reaction Ir(cyclo[CCH2CH2CHCHCH2CH2CH])(Cp)* → Ir(Cp)* + cyclo[CCH2CH2CHCHCH2CH2CH]* on Ir(211); harmonic transition-state theory on optB88-vdW//rev-vdW-DF2 (remark: the same calculation in rev-vdW-DF2 missed its lab check on barriers; the barrier may be far too high, as the path may not begin at the reactant's lowest pose); log10 of the rate constant of the forward reaction in s⁻¹ at 200 °C: 3.8; log10 of the rate constant of the forward reaction in s⁻¹ at 300 °C: 5.5; log10 of the rate constant of the forward reaction in s⁻¹ at 400 °C: 6.8; log10 of the reverse rate constant in s⁻¹ at 300 °C, per site at unit coverages: -1.2
the reaction dmap* → CH3N(CH2)CH2CH(CH3)O* + H* on Ni-terminated δ-Ni2Si(100) (axes b < a < c), dmap: 1-dimethylamino-2-propoxide; harmonic transition-state theory on optB88-vdW//rev-vdW-DF2 (remark: the same calculation in rev-vdW-DF2 missed its lab check on barriers); log10 of the rate constant of the forward reaction in s⁻¹ at 200 °C: 2.5; log10 of the rate constant of the forward reaction in s⁻¹ at 300 °C: 4.3; log10 of the rate constant of the forward reaction in s⁻¹ at 400 °C: 5.6; log10 of the reverse rate constant in s⁻¹ at 300 °C, per site at unit coverages: 7.4
dissociation of adsorbed BH₂Br into adsorbed BH₂ and Br on Mo(321); harmonic transition-state theory on r²SCAN+rVV10//rev-vdW-DF2 (remark: the same calculation in rev-vdW-DF2 missed its lab check on barriers); log10 of the rate constant of the forward reaction in s⁻¹ at 200 °C: 12.7; log10 of the rate constant of the forward reaction in s⁻¹ at 300 °C: 12.7; log10 of the rate constant of the forward reaction in s⁻¹ at 400 °C: 12.7; log10 of the reverse rate constant in s⁻¹ at 300 °C, per site at unit coverages: -2.4; log10 of the probability of reaction per surface impingement from the gas at 300 °C: 0.0
N loss from adsorbed MoNI₂ to give MoI₂* and N* on β-Mo₂N(001) with Mo/N termination; harmonic transition-state theory on rev-vdW-DF2 (remark: this method missed its lab check on barriers; only an estimate, as no saddle converged); log10 of the rate constant of the forward reaction in s⁻¹ at 200 °C: -0.6; log10 of the rate constant of the forward reaction in s⁻¹ at 300 °C: 1.6; log10 of the rate constant of the forward reaction in s⁻¹ at 400 °C: 3.1